DFT results

HSE06 gives silicon disulfide (Ibam) a calculated band gap of 4.26 eV. r2SCAN gives CaPd3B (R3m) a bulk modulus of 133 GPa. r2SCAN predicts that Cu2CdSiSe4 (Pmn21) has a ΔEf of -0.47 eV atom⁻¹. r2SCAN predicts that the (110) surface of MgAuZn (P4/nmm) has a γ_surf of 0.83 J m-2. DD-r²SCANH with spin-orbit coupling predicts that BeAlAsTe (R3m) has a DD-r²SCANH direct–fundamental gap difference Eg,dir − Eg of 0.50 eV. HSE06 predicts that FeSn2SbO8 (P2) has a phonon mean free path at which the normalized cumulative κL reaches 0.5 (BTE with HSE06, T = 300 K) of 95.4 nm and a τ_4ph⁻¹/τ_tot⁻¹ for heat-carrying phonons at T = 300 K (HSE06, Boltzmann equation) of 2.4 %. r²SCAN+rVV10 predicts that KSn3OsF3 (Pm-3m) has a ΔEf of -1.62 eV atom⁻¹. r²SCANh predicts that Mg2Ga2(CN2)5 (C2/m) has an electronic contribution to the dielectric constant of 3.68, a lowest optical phonon frequency ω_opt(Γ) of 98 cm⁻¹ and a maximum phonon frequency ω_max at Γ (with NAC) of 2314 cm⁻¹. r²SCAN+U gives Zn10Ni3O16 (C2/m) (temperature: 450) a r2SCAN+U Boltzmann-transport lattice thermal conductivity κl along the highest-κ direction at 450 K of 2.02 W m-1 K-1, a r2SCAN+U BTE mean phonon thermal conductivity at 450 K neglecting phonon-isotope scattering of 1.67 W m-1 K-1, a four-phonon contribution to the total scattering rate of heat-carrying phonons at 450 K (BTE, r2SCAN+U) of 25.3 %, a r2SCAN+U BTE phonon MFP at 50% thermal conductivity accumulation at 450 K of 9.3 nm, a κL along a at 450 K (BTE, r2SCAN+U) of 1.93 W m-1 K-1 and a lattice thermal conductivity along the b axis at 450 K (BTE, r2SCAN+U) of 1.59 W m-1 K-1. r2SCAN predicts that Zr2TaNb6Pb (P4/nmm) has a net spin moment of 0.00 μ_B/atom. rev-vdW-DF2 gives tin sesquiselenide (P-3m1) a cell volume per atom of 26.4 Å³ per atom. r²SCAN+U gives NaPb2Zn2V3O12 (I41/acd) a net spin moment of 0.00 μ_B/atom.